DFT results

| Compound | Symmetry | Method | Remark | Result |
|---|---|---|---|---|
| DyFeGe2O7 | C2/m, #12 | r2SCAN+U | elastically unstable | stiffness coefficient c11 256 GPa; stiffness coefficient c12 113 GPa; stiffness coefficient c13 96.1 GPa; stiffness coefficient c22 140 GPa; stiffness coefficient c23 68.8 GPa; stiffness coefficient c33 200 GPa |
| Hf4Sn2CN | P-3m1, #164 | DFT (r2SCAN) | - | ε″ (interband, 0.5 eV) 53; ε″ (interband, 0.75 eV) 32; ε″ (interband, 1 eV) 30; ε″ (interband, 1.25 eV) 24; ε″ (interband, 1.5 eV) 18; ε″ (interband, 2 eV) 16 |
| dysprosium cobalt boride DyCo12B6 | R-3m, #166 | DFT (r2SCAN) | - | bulk modulus B0 218 GPa |
| lithium barium bismuth sulfide LiBaBiS3 | Pnma, #62 | r2SCAN shifted to the HSE06 gap + SOC | - | theoretical absorption onset relative to the band gap 0.37 eV; energy at which direct absorption first reaches 10 per micrometre 1.94 eV; absorption coefficient at 589 nm from direct transitions 12 per μm; photovoltaic efficiency limit of a 0.5 μm film from direct optical transitions 21.3 % |